formula & system & method & remark & Gibbs adsorption energy within the harmonic approximation at 200 °C and 10 Pa [eV] & Gibbs adsorption energy within the harmonic approximation at 300 °C and 10 Pa [eV] & Gibbs adsorption energy within the harmonic approximation at 400 °C and 10 Pa [eV] \\
\hline
Al(Me-amd)Cl$_{2}$/RhAl(110) (Al/Rh termination) & Me-amd: N,N'-dimethylacetamidinate & rev-vdW-DF2 & this method missed its lab check on binding energies & -0.17 & 0.16 & 0.49 \\
adsorbed atomic F on Si-terminated CoSi$_{2}$(111) & - & optB88-vdW//rev-vdW-DF2 & the same calculation in rev-vdW-DF2 missed its lab check on binding energies & -3.95 & -3.74 & -3.54 \\
Ru(0001) slab with adsorbed cyclo[C(C(CH$_{3}$)$_{2}$)CHCHC(CH$_{2}$)CHCH] & - & rev-vdW-DF2 & this method missed its lab check on binding energies & -2.95 & -2.62 & -2.29 \\
Al(CH3O)I2 adsorbed on Al-terminated Al3Ta(110) & - & r²SCAN+rVV10//rev-vdW-DF2 & the same calculation in rev-vdW-DF2 missed its lab check on binding energies & -1.79 & -1.50 & -1.21 \\
BHF2 adsorbed on Mo(321) & - & RPBE//rev-vdW-DF2 & the same calculation in rev-vdW-DF2 missed its lab check on binding energies & 0.67 & 0.92 & 1.17 \\
SiCl$_{2}$ adsorbed on the Ni/Si termination of NiSi(111) & - & r²SCAN+rVV10//rev-vdW-DF2 & the same calculation in rev-vdW-DF2 missed its lab check on binding energies & -1.48 & -1.22 & -0.96 \\
Al(C$_{2}$H$_{5}$)$_{3}$ adsorbed on the Al-terminated RuAl(100) surface & - & optB88-vdW//rev-vdW-DF2 & the same calculation in rev-vdW-DF2 missed its lab check on binding energies & -0.18 & 0.13 & 0.44 \\
chd adsorbed on Si-terminated tetragonal WSi2(112) & chd: 1,3-cyclohexadiene & r²SCAN+rVV10//rev-vdW-DF2 & the same calculation in rev-vdW-DF2 missed its lab check on binding energies & -0.88 & -0.59 & -0.31 \\
CH$_{3}$C(CH$_{2}$)OH* on Ir(111) & - & rev-vdW-DF2 & this method missed its lab check on binding energies & -0.15 & 0.14 & 0.43 \\
SiF3N(CH3)2 adsorbed on Si/Ti-terminated C54-TiSi2(131) (axes a < b < c) & - & optB88-vdW//rev-vdW-DF2 & the same calculation in rev-vdW-DF2 missed its lab check on binding energies & 0.21 & 0.48 & 0.76 \\
BH$_{2}$Cl* on Rh(111) & - & r²SCAN+rVV10//rev-vdW-DF2 & the same calculation in rev-vdW-DF2 missed its lab check on binding energies; some starts fell apart, so it may be short-lived; the slab's lower magnetic state isn't used & -1.51 & -1.26 & -1.01 \\
AlH(CH$_{3}$)Cl adsorbate on γ-phase TiAl(110) with Al termination & - & RPBE//rev-vdW-DF2 & the same calculation in rev-vdW-DF2 missed its lab check on binding energies & 0.16 & 0.43 & 0.70 \\